DFT results

| compound | space group | method | remark | CBM effective mass [m0] |
|---|---|---|---|---|
| monoclinic Ba$_{2}$MnO$_{3}$ | C2/c | PBE | not the ground state | 1.25 |